A Ga atom (bonded to 4 O; 1.95 Å from the defect) at an O vacancy holding one H (charge +1; as H on metal; the missing O was bonded to 2 Ga and 1 Zn; nearest metals Ga at 1.8 Å, Ga at 2.0 Å, Zn at 2.7 Å, Zn at 2.9 Å and Zn at 3.2 Å) in melt-quenched amorphous InGaZnO4 (quench rate 3 K/ps) was studied in HSE06 on r2SCAN geometries (remark: such values missed their lab check; a learned potential made the glass), where its quadrupole coupling C_Q of ⁷¹Ga equals 18.2 MHz.